Formula	Space group	Case	Method	Result
Zr2Sc2MgN5	I4/mmm	-	GGA-PBEsol	ρ_calc 5.40 g/cm3; formation energy with respect to competing phases 8 meV atom⁻¹; Fermi-level density of states 0.13 per eV per atom
InMg2NaTe4	I-42m	-	r2SCAN+rVV10	ρ_calc 4.09 g/cm3; formation energy with respect to competing phases 26 meV atom⁻¹; atomisation energy per atom 3.03 eV atom⁻¹
CuBe2AlTe4	I-42m	-	r2SCAN+rVV10	ρ_calc 5.20 g/cm3; formation energy with respect to competing phases 17 meV atom⁻¹; atomisation energy per atom 3.62 eV atom⁻¹
RhTcV6	I4/mmm	-	r²SCAN	ρ_calc 7.92 g/cm3; formation energy with respect to competing phases 13 meV atom⁻¹; atomisation energy per atom 5.29 eV atom⁻¹; Fermi-level density of states 0.53 per eV per atom
AlFeCaSrO5	P212121	-	r²SCAN	ρ_calc 4.27 g/cm3; formation energy with respect to competing phases 16 meV atom⁻¹; atomisation energy per atom 5.76 eV atom⁻¹
CdRb2O2	Pbcn	-	r²SCAN	ρ_calc 4.94 g/cm3; formation energy with respect to competing phases -23 meV atom⁻¹; atomisation energy per atom 2.90 eV atom⁻¹
GeSi4	P41212	-	r2SCAN+rVV10	ρ_calc 2.93 g/cm3; formation energy with respect to competing phases 52 meV atom⁻¹; atomisation energy per atom 4.61 eV atom⁻¹
HgKF3	Pm-3m	-	r²SCAN	ρ_calc 5.34 g/cm3; formation energy with respect to competing phases 57 meV atom⁻¹; atomisation energy per atom 2.91 eV atom⁻¹
RhCaSi	P4/nmm	-	r²SCAN	ρ_calc 4.85 g/cm3; atomisation energy per atom 4.96 eV atom⁻¹; Fermi-level density of states 0.452 per eV per atom
Bi8Te3	R-3m	-	r2SCAN+D4	ρ_calc 8.75 g/cm3; formation energy with respect to competing phases 6 meV atom⁻¹; Fermi-level density of states 0.05 per eV per atom
Nb3InO6	P-62m	-	r2SCAN+rVV10	ρ_calc 5.27 g/cm3; formation energy with respect to competing phases 213 meV atom⁻¹; atomisation energy per atom 6.35 eV atom⁻¹
PtNaAsS2	Pca21	-	rev-vdW-DF2	ρ_calc 5.72 g/cm3; formation energy with respect to competing phases 23 meV atom⁻¹
VCuK2Se4	Fddd	-	r2SCAN+rVV10	ρ_calc 3.93 g/cm3; formation energy with respect to competing phases 16 meV atom⁻¹; atomisation energy per atom 3.74 eV atom⁻¹
LiTl5Sr9O12	P31m	-	r2SCAN+rVV10	ρ_calc 6.63 g/cm3; atomisation energy per atom 4.73 eV atom⁻¹
Ag2RbSe2	I4/mmm	-	r²SCAN	ρ_calc 5.79 g/cm3; formation energy with respect to competing phases 38 meV atom⁻¹; Fermi-level density of states 0.68 per eV per atom
HfBaSi3O9	P321	-	r²SCAN	ρ_calc 4.73 g/cm3; formation energy with respect to competing phases 70 meV atom⁻¹; atomisation energy per atom 6.67 eV atom⁻¹
BaCu2Te2	I4/mmm	-	r²SCAN	ρ_calc 6.67 g/cm3; atomisation energy per atom 3.69 eV atom⁻¹
Y3Sb5O12	I-43m	-	r²SCAN	ρ_calc 5.65 g/cm3; formation energy with respect to competing phases -42 meV atom⁻¹; atomisation energy per atom 5.37 eV atom⁻¹
InIrRuHf	P63mc	-	r²SCAN	ρ_calc 13.48 g/cm3; formation energy with respect to competing phases 336 meV atom⁻¹; atomisation energy per atom 5.91 eV atom⁻¹; Fermi-level density of states 0.89 per eV per atom
ScNiSi2	Cmcm	-	r2SCAN+rVV10	ρ_calc 4.54 g/cm3; formation energy with respect to competing phases -10 meV atom⁻¹; atomisation energy per atom 5.47 eV atom⁻¹; Fermi-level density of states 0.36 per eV per atom
V7Ti5Ge8C8	P-3m1	-	r²SCAN	ρ_calc 6.08 g/cm3; formation energy with respect to competing phases 72 meV atom⁻¹; atomisation energy per atom 5.84 eV atom⁻¹; Fermi-level density of states 0.36 per eV per atom
Ta4GaSe9	P3m1	-	r2SCAN+rVV10	ρ_calc 6.04 g/cm3; formation energy with respect to competing phases 193 meV atom⁻¹; atomisation energy per atom 5.04 eV atom⁻¹; Fermi-level density of states 0.45 per eV per atom
Ta2ScBeN4	P2/m	NSP calculation	r²SCAN	ρ_calc 9.64 g/cm3; atomisation energy per atom 6.83 eV atom⁻¹; Fermi-level density of states 0.281 per eV per atom
Na8O8H6	P-1	-	r2SCAN+rVV10	ρ_calc 2.29 g/cm3; formation energy with respect to competing phases 32 meV atom⁻¹; atomisation energy per atom 3.48 eV atom⁻¹
CuAu4	R-3m	-	r²SCAN	ρ_calc 17.15 g/cm3; formation energy with respect to competing phases 28 meV atom⁻¹; atomisation energy per atom 3.52 eV atom⁻¹; Fermi-level density of states 0.28 per eV per atom
GaCdYGe	P-3m1	-	r²SCAN	ρ_calc 6.40 g/cm3; formation energy with respect to competing phases 44 meV atom⁻¹; atomisation energy per atom 3.49 eV atom⁻¹; Fermi-level density of states 0.30 per eV per atom
HgMn6O13	R-3	-	r2SCAN+U	ρ_calc 4.89 g/cm3; formation energy with respect to competing phases 51 meV atom⁻¹
KBTeO5	Pna21	-	r²SCAN	ρ_calc 4.41 g/cm3; formation energy with respect to competing phases -19 meV atom⁻¹; atomisation energy per atom 4.72 eV atom⁻¹
AlLiGe2P4	I-4	-	r²SCAN	ρ_calc 3.12 g/cm3; atomisation energy per atom 3.67 eV atom⁻¹
CsBa7Cu4As7O32S	Pm	-	r2SCAN+U	ρ_calc 4.41 g/cm3
ZrGeSi	Cmcm	-	GGA-PBEsol	ρ_calc 6.23 g/cm3; formation energy with respect to competing phases -2 meV atom⁻¹; Fermi-level density of states 0.22 per eV per atom
NiCu8Ca7O16	Pmm2	-	r2SCAN+U	ρ_calc 4.93 g/cm3; formation energy with respect to competing phases 52 meV atom⁻¹